Calculated properties

| formula | space group | case | functional | n at 589 nm (for ħω < direct E$_{g}$) | refractive-index anisotropy Δn at 589 nm (when below the direct energy gap) |
|---|---|---|---|---|---|
| Bi$_{2}$Ti$_{2}$O$_{7}$ (bismuth pyrotitanate) | P3$_{2}$, #145 | gap: own, wavelength: 589, thickness: 500 | r2SCAN with independent particles and r2SCANh's gap, at 589 nm | 2.56 | 0.002 |
| Ba$_{4}$Mg$_{2}$B$_{3}$C$_{9}$O$_{15}$N$_{9}$ | R3, #146 | gap: HSE06, wavelength: 589, thickness: 500 | r2SCAN with independent particles and HSE06's gap, at 589 nm | 1.83 | 0.285 |
| mercury titanium oxide HgTi$_{2}$O$_{5}$ | P-1, #2 | gap: HSE06, wavelength: 589, thickness: 500 | r2SCAN with independent particles and HSE06's gap, at 589 nm | 2.29 | 0.277 |
| Cs$_{2}$AuPO$_{4}$ | C2/m, #12 | gap: HSE06, wavelength: 589, thickness: 500 | r2SCAN with independent particles and HSE06's gap, at 589 nm | 1.83 | 0.306 |